HSE06+D3 gives CI$_{3}$F$_{3}$Si in C2/m, monoclinic a m$_{e}$* of 1.10 m₀.
r²SCAN predicts that the barium lead oxide BaPb$_{3}$O$_{4}$ in P-62c, hexagonal has a m$_{e}$* of 0.34 m₀.
r²SCAN predicts that the zinc cadmium sulfide Zn$_{2}$CdS$_{3}$ in Cmc2$_{1}$, orthorhombic has a m$_{e}$* of 0.18 m₀.
r²SCAN predicts that the strontium calcium nickel sulfide Sr$_{3}$Ca$_{5}$Ni$_{2}$S$_{12}$ in R32, rhombohedral ((11-20) biaxial strain, ε = -0.8%) has a m$_{e}$* of 0.56 m₀.
HSE06 gives the magnesium mercury zinc telluride MgHg$_{2}$ZnTe$_{4}$ in Pmm2, orthorhombic a m$_{e}$* of 0.08 m₀.
BEEF-vdW predicts that Ag$_{4}$Cd$_{2}$SnGeS$_{8}$ in Pm, monoclinic has a m$_{e}$* of 0.13 m₀.
HSE06 predicts that the ruthenium iron phosphide RuFeP$_{4}$ in P2/m, monoclinic (+2% biaxial (001) strain at constant perpendicular cell length) has a m$_{e}$* of 0.73 m₀.
r2SCAN+D3(BJ) predicts that C$_{22}$H$_{15}$I$_{2}$O$_{6}$P in P1, triclinic (remark: doubtful) has a m$_{e}$* of 4.50 m₀.
r²SCAN gives SrCa2Ga4O9 in R32 (on the lattice of SrCa2In4O9) a m$_{e}$* of 0.26 m₀.
HSEsol gives ErOH in F-43m, cubic (remark: doubtful) a m$_{e}$* of 4.51 m₀.
rMS-RPBEl gives ordered RbTe$_{0.75}$Se$_{0.25}$ in Pm, monoclinic ((001) biaxial strain, ε = -3%) a m$_{e}$* of 1.00 m₀.
PBEsol gives 4H-GeC in P6$_{3}$mc, hexagonal a m$_{e}$* of 0.35 m₀.
PBEsol gives the lithium lanthanum niobium oxide LiLa$_{2}$NbO$_{6}$ in P2$_{1}$/c, monoclinic a m$_{e}$* of 2.05 m₀.
HSE06 gives the scandium lutetium nitride ScLu$_{5}$N$_{6}$ in C2/m, monoclinic (remark: doubtful) a m$_{e}$* of 0.19 m₀.
PBEsol gives Li$_{2}$BaSnSTeSe$_{2}$ in Cm, monoclinic a m$_{e}$* of 0.41 m₀.
r²SCAN predicts that the sodium copper manganese selenide NaCuMnSe$_{2}$ in Cm, monoclinic ((001) biaxial strain, ε = -1.6%) has a m$_{e}$* of 0.22 m₀.
TASK predicts that the potassium lanthanum niobium oxide KLa$_{2}$NbO$_{6}$ in R3, rhombohedral (remark: doubtful) has a m$_{e}$* of 4.34 m₀.
r2SCAN+D4 predicts that C$_{2}$H$_{5}$F$_{6}$N$_{2}$Bi in P2$_{1}$/c, monoclinic (at the lattice parameters of C$_{2}$H$_{5}$F$_{6}$N$_{2}$Sb) has a m$_{e}$* of 1.91 m₀.
r²SCAN gives CdBH5 in C2/c (-1.5% biaxial strain in the (001) plane, other dimensions held) a m$_{e}$* of 0.60 m₀.
TASK predicts that SrMoO4 in I41/amd has a m$_{e}$* of 1.57 m₀.
PBEsol predicts that the sodium iron oxide Na$_{6}$Fe$_{2}$O$_{5}$ in Cm, monoclinic (remark: doubtful) has a m$_{e}$* of 8.44 m₀.
LDA gives the zinc indium aluminum selenide Zn$_{3}$InAlSe$_{6}$ in R3, rhombohedral ((0001) biaxial strain, ε = -1.5%) a m$_{e}$* of 0.12 m₀.
LDA gives CCl3F3Sn in C2/m (remark: doubtful) a m$_{e}$* of 2.42 m₀.
r²SCAN gives Y2SeO6 in I-42m (-3% biaxial strain in the (110) plane, other dimensions held) a m$_{e}$* of 0.75 m₀.